DFT results

r²SCAN+U gives a (121)-oriented surface of perovskite TlCrO3 (O-terminated, with 2 O beneath) a filled surface states above valence top of 0.10 eV and a tensile surface stress averaged over directions of 1.4 N/m.
r²SCAN predicts that a (100)-oriented surface of defect chalcopyrite ZnAl2Se4 (terminated by half a plane of Se, with ZnAl2 beneath) has a filled surface states above valence top of 1.01 eV and a tensile surface stress averaged over directions of 0.0 N/m.
r²SCAN+rVV10 predicts that a (100)-oriented surface of C6H8KN5O2 (C2/c, No. 15) (H-terminated, with H and H beneath) has a filled surface states above valence top of 0.20 eV and a tensile surface stress averaged over directions of 0.1 N/m.
r²SCAN predicts that a (101)-oriented surface of zircon-type ScAsO4 (Sc-terminated, with 2 O beneath) has a filled surface states above valence top of 0.51 eV and a tensile surface stress averaged over directions of 0.3 N/m.
r²SCAN+U gives the (100) surface of HoFeO3 (Pnma) (ending in 2 O over Ho) (remark: 4f levels left out) a filled surface states above valence top of 0.24 eV and a tensile surface stress averaged over directions of 0.9 N/m.
r²SCAN+rVV10 gives a (310)-oriented surface of Mg2CdTeSe2 (Cmc21, No. 36) (MgCdTeSe-terminated, with MgSe beneath) a filled surface states above valence top of 0.17 eV and a tensile surface stress averaged over directions of 0.1 N/m.
r²SCAN gives a (22-1)-oriented surface of YAg(CO3)2 (C2/c, No. 15) (O-terminated, with O and 2 O beneath) a filled surface states above valence top of 0.25 eV and a tensile surface stress averaged over directions of 1.2 N/m.
r²SCAN predicts that a (11-1)-oriented surface of Cs2In2(Te4O10)(TeO3)2 (P-1, No. 2) (O-terminated, with O (out of CsO2), CsO (out of CsO2) and Te beneath) has a filled surface states above valence top of 0.12 eV and a tensile surface stress averaged over directions of 0.5 N/m.
r²SCAN predicts that a (101)-oriented surface of orthorhombic Zr3N4 (ZrN-terminated, with N beneath) has a filled surface states above valence top of 0.37 eV, an empty surface states below conduction bottom of 0.63 eV and a tensile surface stress averaged over directions of -1.4 N/m.
r²SCAN gives the (201) surface of Tm2O3 (Ia-3) (ending in O (out of TmO2) over Tm, TmO (out of TmO2) and 2 O) (remark: 4f levels left out) a filled surface states above valence top of 1.42 eV, an empty surface states below conduction bottom of 1.68 eV and a tensile surface stress averaged over directions of -0.5 N/m.
r²SCAN gives the (010) surface of ZnH2Se2O8 (P21/c) (ending in O (out of 3 O) over Se, 2 O (out of 3 O), O and ZnH) a filled surface states above valence top of 0.84 eV and a tensile surface stress averaged over directions of -0.2 N/m.
r²SCAN gives a (110)-oriented surface of CaAlO(BO3) (Ccc2, No. 37) (Ca-terminated, with O and B beneath) a filled surface states above valence top of 0.24 eV, an empty surface states below conduction bottom of 0.38 eV and a tensile surface stress averaged over directions of 0.1 N/m.
r²SCAN+rVV10 predicts that a (100)-oriented surface of Ca3PI3 (I4132, No. 214) (Ca-terminated, with CaPI3 beneath) has a filled surface states above valence top of 0.22 eV and a tensile surface stress averaged over directions of 0.5 N/m.
r²SCAN predicts that the (11-20) surface of BiAlF6 (R-3) (ending in F over 2 F) has a filled surface states above valence top of 0.22 eV, an empty surface states below conduction bottom of 0.35 eV and a tensile surface stress averaged over directions of 0.0 N/m.
r²SCAN+U gives the (0001) surface of Fe2(SO4)3 (R-3) (ending in Fe over 3 O) a filled surface states above valence top of 0.27 eV, an empty surface states below conduction bottom of 0.35 eV and a tensile surface stress averaged over directions of -0.5 N/m.
r²SCAN+U gives a (11-1)-oriented surface of Cr(SO4)F (C2/c, No. 15) (O-terminated, with S, O and 2 O beneath) a filled surface states above valence top of 0.85 eV, an empty surface states below conduction bottom of 0.34 eV and a tensile surface stress averaged over directions of 0.7 N/m.